Simulation summary

At the r²SCAN level, hafnium diffusing by the vacancy mechanism in Os (P6<sub>3</sub>/mmc, #194) (on the Os sublattice, in a pair with one Os vacancy) (remark: not checked against measurements) shows a migration energy in the (001) plane of 3.17 eV, an upper bound on the barrier to 3D long-range migration, E<sub>m</sub> of 3.29 eV, an energy of the highest solute–vacancy exchange transition state above the lowest-energy solute–vacancy pair of 1.62 eV and a solute–vacancy binding energy (positive = attractive) of 0.40 eV.
At the r²SCAN level, silicon diffusing by the vacancy mechanism in TaN (P-62m, #189) (on the Ta sublattice, in a pair with one Ta vacancy) (remark: not checked against measurements; activation energies built on it missed their lab check) shows an E<sub>m</sub> along [001] of 4.20 eV, an upper bound on the barrier to 3D long-range migration, E<sub>m</sub> of 5.09 eV and an energy of the highest solute–vacancy exchange transition state above the lowest-energy solute–vacancy pair of 4.20 eV.